Ca2CuCoN2 (Pmmm) by r2SCAN shifted to the HSE06 gap => α_direct at λ = 589 nm 25 per μm